First-principles data

Crystal, Case, Theory, Remark, Zinc-67 quadrupolar coupling C_Q [MHz]
amorphous In-Zn oxide (In:Zn = 1:3), "Zn atom (bonded to 4 O; 3.03 Å from the defect) (the higher in coupling of 2 such) at an O vacancy (charge 0; the missing O was bonded to 4 Zn; nearest metals Zn at 1.2 Å, Zn at 1.5 Å, Zn at 2.6 Å, Zn at 3.0 Å and Zn at 3.0 Å)", HSE06 on r²SCAN geometries, such values missed their lab check; a learned potential made the glass; it may ionize in a larger cell; includes a lasting rearrangement of the glass, 25.3